DFT results

SG4 predicts that a (101) surface slab of Ta4FeRh (with a thickness of about 8 Å) has an electron work function of 4.27 eV.

HLE17 predicts that a (110) surface slab of V5Cr3 (with a thickness of about 8 Å) has an electron work function of 4.87 eV.

DFT-r2SCAN predicts that the (110) facet of Nb8Rh [I4/mmm] (film 20.5 angstroms in thickness) has an electron work function of 4.56 eV.

DFT-PBEsol gives the (100) facet of V2CoNi2Si4 [I4mm] (film 7.5 angstroms in thickness) an electron work function of 4.47 eV.

DFT-HSE06 predicts that a (101) film of CuInSn (about 11 Å thick ({111} on the underlying cubic axes), with Pd for the outermost In) has an electron work function of 4.41 eV.

DFT-r2SCAN predicts that a (110) film of YScPd2 (about 7 Å thick, with Cu for the outermost Pd) has an electron work function of 3.22 eV.

DFT-PBEsol gives the (100) facet of C38-type manganese aluminum germanide (film 5.8 angstroms in thickness) an electron work function of 4.64 eV.

HSE12s gives a (110) surface slab of TiPt2Al (with a thickness of about 8 Å) an electron work function of 4.64 eV.